First-principles data

* triclinic VTaCuO6 (P1, no. 1): r2SCAN meta-GGA (remark: not the ground state; doubtful: it includes the strain energy of another functional's geometry) E_mix (ref. CuV2O6 and CuTa2O6, both P-1) 19.90 meV/atom